Simulation summary

[RPBE//rev-vdW-DF2] reaction Si2H6* → SiH3SiH2* + H* on Si-terminated C54-TiSi2(111) precovered with 3.9 (Cp) per nm², cell cross-section 1.82 nm^2 (remark: the layer has a lower arrangement that the search missed; the saddle has no imaginary mode on a rigid slab; getting through the layer probably has a higher barrier; it binds differently on the clean surface; the clean surface's cell may differ in width): change in apparent activation energy relative to the clean surface, both measured from the gas phase = 1.36 eV
[rev-vdW-DF2] elementary step Mo(PF3)6* → Mo(PF3)5* + PF3* over Mo(110) in the presence of 8.0 preadsorbed CO species per nm², cell cross-section 1.75 nm^2 (remark: this method missed its lab check on clean surfaces' barriers; the clean surface's value is doubtful): change in apparent activation energy relative to the clean surface, both measured from the gas phase = 0.35 eV
[r2SCAN+rVV10//rev-vdW-DF2] reaction Ru(dmbd)(CO)3* → Ru(CH3C(CH2)C(CH2)CH2)(CO)3* + H* on Al-terminated RuAl(100) precovered with 22.3 Ru per nm², 1.61 nm² cell, dmbd: 2,3-dimethylbutadiene (remark: the same calculation in rev-vdW-DF2 missed its lab check on clean surfaces' barriers; may include the slab's own magnetism; the search may have missed a lower arrangement of the layer; it binds differently on the clean surface): change in apparent activation energy relative to the clean surface, both measured from the gas phase = -4.71 eV
[r2SCAN+rVV10//rev-vdW-DF2] reaction Ru(CH2CHCHCH2)(PhEt)* → Ru(cyclo[C(CH2CH2)CHCHCHCHCH])(CH2CHCHCH2)* + H* on Ru(10-15) precovered with 11.8 H per nm², 1.69 nm² cell, PhEt: ethylbenzene (remark: the same calculation in rev-vdW-DF2 missed its lab check on clean surfaces' barriers; it binds differently on the clean surface): change in apparent activation energy relative to the clean surface, both measured from the gas phase = 2.00 eV
[r2SCAN+rVV10//rev-vdW-DF2] the reaction N2H4* → 2 NH2* on Ir(211) precovered with 1.6 (MeCp) per nm², 1.82 nm² cell (remark: the same calculation in rev-vdW-DF2 missed its lab check on clean surfaces' barriers; the clean surface's cell may differ in width): change in apparent activation energy relative to the clean surface, both measured from the gas phase = 0.44 eV
[optB88-vdW//rev-vdW-DF2] reaction SiH3CH3* → CH3* + SiH3* on Ni/Si-terminated NiSi(111) precovered with 1.9 (EtCp) per nm², cell cross-section 1.54 nm^2 (remark: the same calculation in rev-vdW-DF2 missed its lab check on clean surfaces' barriers; the clean surface was searched harder than the layer; only an estimate, as no saddle converged; it binds differently on the clean surface; the clean surface's cell may differ in width): change in apparent activation energy relative to the clean surface, both measured from the gas phase = -0.33 eV
[rev-vdW-DF2] reaction Si3H8* → SiH3SiH2SiH2* + H* on Si-terminated PtSi(011) (axes b < a < c) precovered with 5.1 F per nm², cell cross-section 1.58 nm^2 (remark: this method missed its lab check on clean surfaces' barriers; it binds differently on the clean surface): change in apparent activation energy relative to the clean surface, both measured from the gas phase = 0.07 eV
[optB88-vdW//rev-vdW-DF2] the reaction Al(CH3)* → Al* + CH3* on Al-terminated Al3Ta(110) precovered with 9.3 C per nm², 1.4 nm² cell (remark: the same calculation in rev-vdW-DF2 missed its lab check on clean surfaces' barriers; the layer has a lower arrangement that the search missed; the surface itself rearranges; counts from the reactant's rearranged layer; the top may be too high, as its layer is in a higher form than the reactant's; the search may have missed a lower arrangement of the layer; may include a further rebuilding of the surface; it binds differently on the clean surface): change in apparent activation energy relative to the clean surface, both measured from the gas phase = -1.24 eV
[RPBE//rev-vdW-DF2] the reaction SiHCl3* → SiHCl2* + Cl* on Si-terminated NbSi2(10-12) precovered with 9.1 Cl per nm², 1.53 nm² cell (remark: the layer has a lower arrangement that the search missed; the surface itself rearranges; counts from the reactant's rearranged layer; the top may be too high, as its layer is in a higher form than the reactant's; the search may have missed a lower arrangement of the layer; may include a further rebuilding of the surface; the clean surface's value is doubtful; it binds differently on the clean surface): change in apparent activation energy relative to the clean surface, both measured from the gas phase = 3.12 eV
[optB88-vdW//rev-vdW-DF2] reaction Rh(CH3C(O)CHC(CH2)O)(acac)2* → Rh(acac)2* + CH3C(O)CHC(CH2)O* on Rh(111) precovered with 23.5 B per nm², 1.57 nm² cell, acac: acetylacetonate (remark: the same calculation in rev-vdW-DF2 missed its lab check on clean surfaces' barriers; the layer has a lower arrangement that the search missed; the surface itself rearranges; counts from the reactant's rearranged layer; the search may have missed a lower arrangement of the layer; it binds differently on the clean surface; the clean surface's cell may differ in width): change in apparent activation energy relative to the clean surface, both measured from the gas phase = -1.40 eV
[optB88-vdW//rev-vdW-DF2] reaction MoBr4(a) + H(a) → MoBr3(a) + HBr(a) on Si-terminated (112) tetragonal MoSi2 precovered to 7.3 H per nm², cell cross-section 1.24 nm^2 (remark: the same calculation in rev-vdW-DF2 missed its lab check on clean surfaces' barriers; the layer rearranges into a higher form than its reference, and a lower one may exist; only an estimate, as no saddle converged; the clean surface's value is doubtful): change in apparent activation energy relative to the clean surface, both measured from the gas phase = 1.78 eV
[RPBE//rev-vdW-DF2] Ni(CH2CHCH2)2* → Ni(CH2CHCH2)(CH2CHCH)* + H* on the Ni-terminated (100) surface of δ-Ni2Si (b < a < c setting) with 2.9 CH2CHCH2/nm² preadsorbed, cell cross-section 1.05 nm^2 (remark: the layer rearranges into a higher form than its reference, and a lower one may exist; it binds differently on the clean surface): change in apparent activation energy relative to the clean surface, both measured from the gas phase = 2.93 eV
[optB88-vdW//rev-vdW-DF2] reaction NiCp(NO)* → Ni(NO)* + (Cp)* on Al/Ni-terminated NiAl(110) precovered with 12.8 Al per nm², cell cross-section 0.94 nm^2 (remark: the same calculation in rev-vdW-DF2 missed its lab check on clean surfaces' barriers; the surface itself rearranges; the clean surface was searched harder than the layer; it binds differently on the clean surface): change in apparent activation energy relative to the clean surface, both measured from the gas phase = -2.98 eV
[optB88-vdW//rev-vdW-DF2] the reaction HI* → H* + I* on Al/Sc-terminated Al3Sc(111) precovered with 6.0 I per nm², 1.16 nm² cell (remark: the same calculation in rev-vdW-DF2 missed its lab check on clean surfaces' barriers; it binds differently on the clean surface; the clean surface's value is doubtful): change in apparent activation energy relative to the clean surface, both measured from the gas phase = 0.39 eV
[optB88-vdW//rev-vdW-DF2] reaction Rh(CH2CHCH)* → Rh* + CH2CHCH* on Al/Rh-terminated RhAl(110) precovered with 11.9 Al per nm², cell cross-section 1.01 nm^2 (remark: the same calculation in rev-vdW-DF2 missed its lab check on clean surfaces' barriers; the saddle has no imaginary mode on a rigid slab; the surface itself rearranges; it binds differently on the clean surface): change in apparent activation energy relative to the clean surface, both measured from the gas phase = -3.00 eV
[rev-vdW-DF2] decomposition of SiH2Cl2* to SiHCl2* + H* on Co/Si-terminated CoSi(100) preloaded with 1.9 (EtCp)/nm², cell cross-section 1.56 nm^2 (remark: this method missed its lab check on clean surfaces' barriers; the clean surface's value is doubtful; the clean surface's cell may differ in width): change in apparent activation energy relative to the clean surface, both measured from the gas phase = -0.17 eV
[r2SCAN+rVV10//rev-vdW-DF2] elementary step H2* → 2 H* on the Si-terminated (111) surface of NiSi2 bearing 13.0 preadsorbed Si per nm², cell cross-section 1.15 nm^2 (remark: the same calculation in rev-vdW-DF2 missed its lab check on clean surfaces' barriers; the surface itself rearranges; it binds differently on the clean surface): change in apparent activation energy relative to the clean surface, both measured from the gas phase = -0.21 eV
[optB88-vdW//rev-vdW-DF2] decomposition of surface-bound CNH to surface-bound CN and H on Si-terminated IrSi(011) (b < a < c) bearing an Si precoverage of 15.3 per nm², cell cross-section 1.57 nm^2 (remark: the same calculation in rev-vdW-DF2 missed its lab check on clean surfaces' barriers; the barrier may be far too high, as the path may not begin at the reactant's lowest pose; the layer is metastable): change in apparent activation energy relative to the clean surface, both measured from the gas phase = -0.23 eV